Na2ZnSnO4 (Pc), (230) surface by r2SCAN meta-GGA (remark: perhaps lowered by a distortion) → surface energy γ 0.7 J/m2
(031) Re₄Mo₂V₃N₈ surface (Pmn2₁, no. 31) by r2SCAN meta-GGA → surface energy γ 2.6 J/m2
zinc-blende CdS (F-43m), (100) surface by r2SCAN+rVV10 → surface energy γ 0.7 J/m2
Ni3Ga2GeSi3 (Cmce), (100) surface, no spin by r2SCAN meta-GGA (remark: perhaps lowered by a distortion) → surface energy γ 1.1 J/m2
(101) GaLi₈ surface (I4/mmm, no. 139) by r2SCAN meta-GGA → surface energy γ 0.6 J/m2
Ac2IrN3 (Immm), (112) surface by r2SCAN+rVV10 → surface energy γ 1.4 J/m2
Ag3ScSb2S6 (R3), (10-17) surface by r2SCAN+rVV10 → surface energy γ 0.5 J/m2
Li3Sb(OH)6F2 (R-3m), (01-12) surface by r2SCAN+rVV10 → surface energy γ 0.5 J/m2
(110) CrWTa₅C₅ surface (P4/nmm, no. 129) by r2SCAN meta-GGA → surface energy γ 1.9 J/m2
SnGe25Si14 (P-4), (310) surface by r2SCAN meta-GGA (remark: may be polar) → surface energy γ 1.3 J/m2
(100) Al₅Co₄Mn surface (P4/m, no. 83) by r2SCAN meta-GGA → surface energy γ 2.1 J/m2
MgPdTe (F-43m), (110) surface by r2SCAN meta-GGA → surface energy γ 0.7 J/m2
(221) RhCo₂W surface (Cmcm, no. 63) by r2SCAN meta-GGA → surface energy γ 2.9 J/m2
(101̄1) PdNiSb₂ surface (P3̄m1, no. 164), spin polarization neglected by r2SCAN+rVV10 → surface energy γ 1.2 J/m2
(101) Ga₂Ta surface (I4/mmm, no. 139) by r2SCAN meta-GGA → surface energy γ 0.8 J/m2
(0001) Pb₃Hf₆C₄ surface (P6̄m2, no. 187) by r2SCAN meta-GGA → surface energy γ 0.1 J/m2
(101̄4) rhombohedral perovskite AlLaO₃ surface by r2SCAN meta-GGA → surface energy γ 1.5 J/m2
(001) HgBaSe₂ surface (Pca2₁, no. 29) by r2SCAN+rVV10 → surface energy γ 0.5 J/m2
(001) Ni₂NaSi₂ surface (I4/mmm, no. 139), spin polarization neglected by r2SCAN meta-GGA → surface energy γ 0.9 J/m2
CaLaBiO2F4 (P3m1), (01-11) surface by r2SCAN meta-GGA → surface energy γ 0.5 J/m2
(101̄1) TiRaO₃ surface (R3m, no. 160) by r2SCAN+rVV10 (remark: may be polar) → surface energy γ 1.4 J/m2
(110) Sn₂GaNi₂₀B₆ surface (Fm3̄m, no. 225), spin polarization neglected by r2SCAN meta-GGA → surface energy γ 2.3 J/m2
NaO2 (Pnnm), (101) surface by r2SCAN meta-GGA → surface energy γ 0.2 J/m2
(211) Ru₄WSc₂Lu surface (P4/mmm, no. 123) by r2SCAN meta-GGA → surface energy γ 2.5 J/m2
(201̄) AlGa₄Ir₂Co₃ surface (C2/m, no. 12) by r2SCAN meta-GGA → surface energy γ 1.8 J/m2
(001) NbZrLiN₃ surface (Cmcm, no. 63) by DFT (PBEsol) → surface energy γ 1.3 J/m2
(211) PtIr₆Mg₄As₆ surface (Im3̄m, no. 229) by r2SCAN meta-GGA → surface energy γ 1.0 J/m2
(213̄0) W₄Hf₉Se surface (P6₃/mmc, no. 194) by r2SCAN meta-GGA → surface energy γ 1.9 J/m2
(010) W₂CsO₆ surface (Cmmm, no. 65) by r2SCAN meta-GGA → surface energy γ 0.3 J/m2
(100) Ti₈CN₂ surface (C2/m, no. 12) by r2SCAN meta-GGA → surface energy γ 2.0 J/m2
SmPt2Ge (Pnma), (101) surface by DFT-LDA → surface energy γ 1.4 J/m2
(001) In₂LuTl₃Se₆ surface (C2/m, no. 12) by r2SCAN+rVV10 (remark: may be polar) → surface energy γ 0.7 J/m2